Calculated properties

A substitutional N atom next to a substitutional N atom in Si-I (charge 0, D3d symmetry, local vibrational mode: the 2nd highest of 2, shared by the defect's N and N, 2-fold degenerate) was studied in r2SCAN meta-GGA, where its change in harmonic vibrational wavenumber upon ¹⁵N labeling of both ¹⁴N atoms in the defect equals -17.8 cm-1.
Within r2SCAN meta-GGA, Al incorporated on the Hf sublattice next to H at an interstitial site in ferroelectric orthorhombic HfO2 (charge -2, C1 symmetry, local vibrational mode: the 3rd highest of 3) is found to have a H→D isotope shift of the defect's harmonic vibrational frequency of -289.6 cm-1, a harmonic H/D frequency ratio with the defect's H replaced by D of 1.350 and a ¹⁶O → ¹⁸O isotope shift of the harmonic frequency for an O atom 2.27 Å from the defect H atom of -1.8 cm-1.